Calculated properties

Task: estimate the PET-OMAD-S (machine-learned potential) result for MgHg4STe4 (space group I-4m2) (remark: without LO-TO splitting).
Answer: highest zone-center phonon 265 cm⁻¹

Q: What does GGA-PBEsol give for triclinic VGa2Al8 (space group P-1, No. 2) (remark: without LO-TO splitting)?
A: The highest zone-center phonon is 334 cm⁻¹.